Relaxed structures from a DFT study of a Ga dangling bond (backed by three As) near the interface of Al2O3 on In0.5Ga0.5As(110)

They can include metastable forms and reference structures, such as a clean host or a free molecule. Learned potentials proposed many of the starting structures, and made any amorphous part.

A reaction's end (Al60As54Ga30H6In24NO90, net moment 1 μB), relaxed in HSE06:
265
Lattice="11.849 0 0 0 12.4576 0 0.4713 -0.3127 30.4117" pbc="T T T"
As 1.695 4.179 0.1
As 1.657 8.266 0.149
As 7.363 8.261 0.171
As 1.682 0.046 0.264
As 7.821 4.131 0.425
Ga 3.138 6.24 0.451
Ga 9.077 1.898 0.643
Ga 8.898 6.449 0.652
Ga 8.954 10.007 0.728
Ga 2.78 10.341 0.727
Ga 2.847 2.165 0.793
As 7.763 12.272 0.81
H 8.594 12.285 2.081
In 0.268 4.168 2.306
In 0.309 8.252 2.399
In 0.212 12.401 2.441
In 6.148 4.207 2.49
As 4.473 6.205 2.55
As 10.477 6.229 2.519
In 6.081 8.253 2.455
As 4.439 10.304 2.538
As 10.535 2.069 2.585
As 4.508 2.157 2.577
As 10.498 10.279 2.605
In 5.878 -0.023 2.669
As 1.731 4.169 4.523
As 7.681 8.297 4.545
As 1.765 -0.009 4.568
As 7.654 -0.002 4.62
Ga 3.102 2.104 4.627
Ga 9.053 2.074 4.601
As 7.715 4.163 4.583
Ga 3.163 6.205 4.621
Ga 9.086 6.242 4.595
As 1.778 8.268 4.575
Ga 3.106 10.359 4.617
Ga 9.046 10.368 4.62
In 0.172 0.016 6.645
In 0.163 4.166 6.618
In 0.165 8.311 6.635
In 6.109 8.303 6.644
As 4.522 10.386 6.632
In 6.097 0.019 6.716
As 4.504 2.095 6.664
As 10.424 2.084 6.661
In 6.115 4.162 6.664
As 4.519 6.229 6.678
As 10.425 6.241 6.672
As 10.428 10.395 6.665
As 1.763 0.029 8.722
Ga 3.126 2.114 8.717
Ga 9.073 2.107 8.742
As 1.756 4.186 8.704
As 7.706 4.177 8.744
Ga 3.131 6.256 8.719
As 1.761 8.332 8.713
As 7.704 8.327 8.725
Ga 3.126 10.408 8.661
Ga 9.066 10.407 8.73
As 7.708 0.03 8.766
Ga 9.071 6.256 8.754
As 4.531 10.416 10.672
In 0.182 0.039 10.819
In 6.085 0.056 10.82
As 4.504 2.126 10.77
As 10.457 2.132 10.799
In 0.202 4.199 10.814
In 6.114 4.195 10.824
As 4.51 6.261 10.771
As 10.448 6.27 10.828
In 0.194 8.346 10.818
In 6.105 8.332 10.798
As 10.438 10.414 10.784
Ga 3.178 10.425 12.704
As 7.732 0.099 12.849
Ga 3.15 6.273 12.825
Ga 9.031 10.438 12.816
As 1.785 0.016 12.891
Ga 3.174 2.095 12.853
Ga 9.079 2.163 12.86
As 1.807 4.186 12.885
As 7.708 4.246 12.912
Ga 9.081 6.325 12.908
As 1.792 8.359 12.894
As 7.669 8.354 12.901
As 4.738 10.562 14.595
In 11.956 0.012 14.932
As 4.522 2.102 14.928
As 10.497 2.147 14.898
As 4.417 6.264 14.936
As 10.348 10.41 14.878
In 6.048 4.186 14.955
In 12.052 4.218 14.95
As 10.496 6.329 14.98
In 6.034 8.313 14.971
In 12.063 8.472 15.019
In 6.392 0.2 15.076
Ga 3.144 10.693 16.393
Ga 2.651 6.58 16.67
As 1.774 0.205 16.938
Ga 2.991 2.394 16.923
As 7.886 3.959 16.892
Ga 8.941 10.337 16.916
Ga 9.035 6.114 16.974
As 7.563 8.154 17.148
As 1.73 8.807 17.131
Ga 9.549 1.969 17.186
As 1.377 4.508 17.245
H 5.519 11.419 17.24
As 7.834 0.098 17.346
N 4.674 11.102 17.713
H 7.067 4.094 18.153
H 4.944 10.257 18.207
O 3.598 6.519 18.328
O 10.294 9.978 18.315
O 10.825 2.799 18.421
H 4.447 11.86 18.359
O 9.921 5.536 18.865
O 10.413 0.448 19.104
Al 11.285 4.428 19.093
O 5.015 3.923 19.246
Al 10.924 11.321 19.27
Al 2.092 0.061 19.384
O 3.603 1.02 19.394
Al 3.808 5.15 19.393
Al 3.784 7.728 19.592
Al 7.008 8.4 19.638
O 5.066 8.956 19.596
Al 9.695 9.064 19.733
O 8.005 9.84 19.7
O 0.752 11.144 19.73
O 8.707 7.621 19.895
Al 11.123 1.792 19.964
Al 4.017 2.545 20.098
O 2.745 3.982 20.212
O 3.143 10.975 20.22
O 6.19 11.433 20.201
O 1.066 1.33 20.3
Al 8.951 5.981 20.273
O 0.646 5.582 20.444
O 2.204 8.18 20.37
Al 6.227 3.938 20.541
O 4.487 6.399 20.526
Al 1.761 9.925 20.468
Al 4.788 10.47 20.535
O 7.312 5.328 20.574
O 5.939 2.235 20.659
O 10.82 3.546 20.718
O 11.256 8.472 20.659
O 10.026 10.662 20.805
Al 8.031 11.113 20.842
Al 6.195 0.564 20.86
Al 0.708 7.269 20.939
O 7.951 0.423 21.181
O 6.637 7.907 21.409
Al 1.658 4.527 21.503
Al 5.876 6.278 21.64
O 10.615 1.147 21.72
Al 1.821 1.74 21.831
O 3.491 2.21 21.835
O 9.782 5.878 21.892
O 5.434 4.489 22.015
Al 11.14 9.873 22.004
O 5.071 0.303 22.143
O 1.138 9.87 22.142
Al 8.954 1.34 22.248
Al 10.16 4.132 22.255
O 4.931 10.061 22.26
O 1.053 3.15 22.528
O 7.723 10.39 22.465
O 8.687 3.076 22.63
Al 6.439 9.157 22.639
O 2.585 5.37 22.744
O 0.507 6.991 22.738
O 1.377 0.452 22.993
Al 10.574 7.078 23.043
Al 11.423 0.366 23.075
Al 4.771 1.917 23.069
O 5.117 6.582 23.195
O 10.383 8.809 23.209
O 11.007 11.178 23.314
Al 4.694 11.524 23.348
Al 4.286 4.986 23.396
O 8.906 0.374 23.739
O 11.062 4.32 23.749
Al 1.908 9.616 23.722
O 6.413 1.895 23.913
Al 1.916 6.558 23.935
O 2.828 8.131 23.867
Al 7.918 11.334 24.003
Al 7.552 3.239 24.133
O 4.275 3.384 24.133
O 3.133 10.858 24.178
O 6.221 11.638 24.232
O 4.057 0.696 24.277
Al 0.419 2.94 24.318
O 6.123 8.642 24.262
O 11.146 1.496 24.396
Al 2.294 0.522 24.53
Al 4.466 7.609 24.454
Al 10.678 9.984 24.623
O 6.907 4.7 24.683
O 10.064 6.646 24.656
O 3.546 5.981 24.941
O 0.651 9.633 24.93
O 2.023 2.201 24.979
O 8.832 10.217 24.99
Al 9.475 1.225 25.244
Al 5.97 0.625 25.306
Al 11.18 5.269 25.286
O 8.773 2.852 25.374
O 0.852 6.335 25.403
Al 3.666 2.72 25.628
O 12.046 3.782 25.88
O 7.686 0.4 25.98
Al 6.502 8.422 25.979
Al 3.261 10.994 26.026
O 1.986 -0.244 26.078
O 7.476 6.934 26.14
Al 9.223 6.963 26.189
O 4.762 8.123 26.179
Al 6.804 5.234 26.317
O 4.885 11.386 26.33
O 5.027 1.773 26.394
O 10.736 10.266 26.398
Al 3.732 5.555 26.669
O 2.954 3.929 26.772
O 10.143 5.577 26.782
Al 0.614 9.9 26.79
Al 8.946 10.038 26.809
O 10.042 1.354 26.897
O 2.471 9.665 26.862
O 7.097 9.75 26.967
O 5.322 5.369 27.093
Al 1.133 6.762 27.146
Al 8.934 2.981 27.177
Al 1.283 3.617 27.274
O 9.413 8.312 27.296
O 7.675 4.227 27.511
O 2.846 6.906 27.452
O 12.109 8.222 27.586
Al 3.673 8.517 27.568
Al 7.888 0.275 27.742
Al 5.713 10.671 27.714
O 0.912 1.928 27.847
Al 1.723 0.267 27.882
O 0.693 5.22 27.955
O 0.464 11.401 27.985
O 9.039 11.407 27.996
Al 4.95 1.151 28.114
O 3.381 0.498 28.212
Al 11.054 1.8 28.243
O 6.252 -0.191 28.317
O 7.998 1.92 28.299
O 10.362 3.444 28.326
Al 10.814 5.146 28.361
O 4.686 9.537 28.525
Al 10.632 8.203 28.623
Al 10.689 11.431 28.787
Al 6.917 3.249 28.893
O 5.402 2.484 29.108
O 10.489 6.556 29.35
O 10.678 0.658 29.504
O 10.566 9.763 29.486
H 4.695 5.944 29.723

A reaction's end (Al60As54Ga30H6In24NO90, net moment 1 μB), relaxed in HSE06:
265
Lattice="11.849 0 0 0 12.4576 0 0.4713 -0.3127 30.4117" pbc="T T T"
As 1.66 4.138 0.116
As 1.626 8.232 0.173
As 7.352 8.263 0.174
As 1.637 12.447 0.296
As 7.814 4.139 0.424
Ga 3.104 6.201 0.467
Ga 9.07 1.902 0.634
Ga 8.892 6.458 0.656
Ga 8.94 10.022 0.719
Ga 2.778 2.108 0.838
Ga 2.735 10.301 0.795
As 7.745 12.277 0.809
H 8.57 12.293 2.084
In 0.234 4.135 2.326
In 0.282 8.22 2.423
In 6.125 4.169 2.49
As 10.45 6.2 2.54
In 6.065 8.216 2.46
In 0.176 12.363 2.475
As 10.503 2.037 2.602
As 4.472 2.121 2.602
As 4.45 6.168 2.56
As 10.464 10.244 2.621
As 4.417 10.262 2.58
In 5.85 12.401 2.672
As 1.702 4.122 4.545
Ga 9.019 2.021 4.618
As 7.676 4.107 4.602
Ga 3.138 6.156 4.635
Ga 9.052 6.186 4.618
As 1.749 8.218 4.598
As 7.649 8.243 4.566
Ga 9.011 10.317 4.634
As 1.739 12.4 4.598
As 7.617 12.404 4.633
Ga 3.074 2.057 4.668
Ga 3.08 10.308 4.661
In 0.133 4.098 6.643
In 0.144 -0.047 6.672
In 6.057 -0.044 6.731
As 4.464 2.033 6.724
As 10.391 2.018 6.681
In 6.081 4.095 6.693
As 4.483 6.162 6.7
As 10.389 6.17 6.702
In 0.13 8.244 6.652
In 6.075 8.236 6.665
As 4.487 10.319 6.684
As 10.396 10.332 6.679
As 1.716 4.103 8.743
Ga 3.092 6.172 8.742
As 1.72 8.249 8.735
As 7.67 8.247 8.748
Ga 3.096 10.322 8.724
Ga 9.026 10.333 8.739
As 1.737 -0.051 8.754
As 7.668 -0.046 8.778
Ga 3.093 2.038 8.799
Ga 9.043 2.025 8.768
As 7.661 4.086 8.783
Ga 9.024 6.165 8.783
As 4.498 10.324 10.749
In 6.058 -0.031 10.838
In 11.996 -0.04 10.835
As 10.397 2.03 10.846
As 4.484 6.157 10.785
In 6.067 8.232 10.821
In 11.966 8.244 10.812
As 10.393 10.338 10.791
As 4.463 2.032 10.883
In 6.088 4.093 10.884
In 12.003 4.089 10.85
As 10.391 6.157 10.863
Ga 3.128 6.166 12.835
Ga 3.112 10.294 12.771
Ga 8.962 10.337 12.803
As 1.757 -0.083 12.909
As 7.658 -0.002 12.9
Ga 9.043 2.063 12.945
As 1.769 4.093 12.921
As 1.746 8.229 12.853
As 7.648 8.233 12.914
Ga 3.12 2.012 12.987
As 7.64 4.121 13.008
Ga 9.045 6.178 12.961
As 4.553 10.339 14.753
As 10.336 10.26 14.811
In 11.854 -0.085 14.855
As 4.413 6.186 14.934
In 6.118 -0.025 15.014
As 10.436 2.056 15.014
In 12.058 4.091 15.018
As 10.491 6.194 15.018
In 6.054 8.204 14.998
In 12.053 8.337 14.963
As 4.454 2.044 15.133
In 6.045 4.119 15.129
Ga 2.694 6.503 16.672
Ga 3.104 10.463 16.693
Ga 8.96 10.071 16.837
As 7.989 -0.109 16.896
As 1.606 -0.022 16.933
Ga 2.782 2.116 17.022
As 7.94 3.777 16.988
Ga 9.041 5.96 17.012
As 7.578 7.991 17.167
As 1.532 8.598 17.173
As 1.532 4.356 17.277
Ga 9.762 1.884 17.48
H 5.418 10.674 17.577
H 4.594 12.022 17.843
N 4.562 11.016 18.007
H 7.139 -0.174 18.14
H 7.151 4 18.265
O 10.29 10.012 18.29
O 3.587 6.618 18.361
O 11.119 2.871 18.55
O 3.381 1.453 18.912
O 9.98 5.522 18.902
O 10.446 0.551 19.083
O 4.952 4.046 19.172
Al 11.41 4.51 19.215
Al 10.923 11.377 19.218
Al 2.065 0.145 19.324
Al 3.757 5.257 19.427
O 5.156 8.954 19.535
Al 3.84 7.811 19.628
Al 7.016 8.417 19.624
Al 9.705 9.108 19.723
O 8.005 9.87 19.669
O 0.723 11.179 19.742
O 8.742 7.655 19.881
Al 4.815 10.686 19.945
Al 11.218 1.859 20.049
Al 4.005 2.667 20.022
O 6.305 11.616 20.079
O 3.12 11.294 20.239
O 1.12 1.341 20.348
O 2.733 4.062 20.254
Al 8.976 6.019 20.271
O 5.943 2.282 20.404
Al 6.222 4 20.418
O 0.679 5.68 20.423
O 2.261 8.349 20.366
O 7.322 5.374 20.548
Al 1.842 10.104 20.533
O 4.468 6.46 20.574
O 11.256 8.534 20.661
Al 6.323 0.685 20.846
O 10.907 3.617 20.825
O 10.023 10.734 20.762
Al 8.053 11.172 20.795
Al 0.757 7.391 20.915
O 8.057 0.511 21.141
O 6.658 7.925 21.386
Al 1.636 4.59 21.533
Al 5.912 6.301 21.625
O 10.677 1.187 21.733
O 3.543 2.164 21.717
Al 1.866 1.774 21.865
O 5.431 4.475 21.944
O 9.784 5.931 21.904
Al 11.151 9.946 21.969
O 4.936 10.215 21.979
O 5.212 0.439 22.108
O 1.153 9.951 22.152
Al 9.018 1.391 22.265
Al 10.155 4.202 22.305
O 7.72 10.454 22.402
Al 6.356 9.274 22.49
O 8.714 3.117 22.648
O 1.126 3.186 22.573
O 2.597 5.428 22.736
O 0.538 7.052 22.712
O 1.408 0.488 23.015
Al 4.799 1.968 23.05
Al 10.602 7.146 23.019
Al 11.463 0.408 23.1
O 5.179 6.567 23.197
O 10.405 8.872 23.179
Al 4.729 11.562 23.169
O 11.013 11.23 23.296
Al 4.297 5.015 23.356
O 8.916 0.407 23.732
Al 1.941 9.659 23.71
O 11.101 4.373 23.765
O 2.855 8.168 23.82
O 6.417 1.942 23.926
Al 1.938 6.609 23.931
Al 7.913 11.357 23.957
Al 7.561 3.267 24.144
O 4.251 3.415 24.086
O 6.065 8.748 24.142
O 3.2 10.868 24.128
O 4.068 0.719 24.192
O 6.21 11.651 24.169
Al 0.437 2.98 24.344
O 11.155 1.54 24.406
Al 4.491 7.648 24.395
Al 2.335 0.567 24.532
O 10.113 6.713 24.641
Al 10.694 10.027 24.595
O 6.925 4.738 24.668
O 3.559 6.026 24.918
O 0.675 9.682 24.909
O 2.041 2.233 25.004
O 8.84 10.248 24.953
Al 9.461 1.246 25.249
Al 5.929 0.601 25.289
Al 11.216 5.334 25.291
O 8.789 2.886 25.373
O 0.882 6.395 25.404
Al 3.675 2.786 25.619
O 12.074 3.839 25.893
Al 6.526 8.515 25.854
O 7.676 0.423 25.959
O 7.498 7.018 26.049
Al 3.32 11.01 25.959
O 2.048 -0.223 26.063
O 4.798 8.174 26.112
Al 9.245 7.029 26.159
Al 6.832 5.31 26.288
O 4.92 11.483 26.308
O 4.992 1.793 26.362
O 10.75 10.313 26.367
Al 3.758 5.613 26.647
O 2.973 3.991 26.767
O 10.161 5.64 26.768
O 2.508 9.701 26.813
Al 0.637 9.947 26.762
Al 8.959 10.088 26.777
O 10.047 1.383 26.895
O 7.109 9.81 26.899
O 5.351 5.437 27.068
Al 8.953 3.038 27.166
Al 1.163 6.819 27.151
Al 1.307 3.666 27.293
O 9.426 8.365 27.285
O 2.881 6.963 27.438
O 7.704 4.302 27.491
Al 3.722 8.561 27.507
O 12.13 8.278 27.579
Al 7.9 0.327 27.721
Al 5.745 10.727 27.685
Al 1.749 0.302 27.848
O 0.926 1.959 27.829
O 0.715 5.278 27.96
O 0.479 11.445 27.958
O 9.05 11.448 27.976
Al 4.95 1.2 28.1
Al 11.067 1.838 28.234
O 6.268 -0.138 28.309
O 3.382 0.552 28.264
O 8.006 1.977 28.27
O 10.384 3.491 28.308
Al 10.829 5.199 28.349
O 4.72 9.581 28.468
Al 10.646 8.248 28.613
Al 10.701 11.468 28.773
Al 6.929 3.311 28.861
O 5.413 2.557 29.051
O 10.493 6.6 29.344
O 10.683 0.693 29.494
O 10.569 9.804 29.481
H 4.654 5.902 29.732
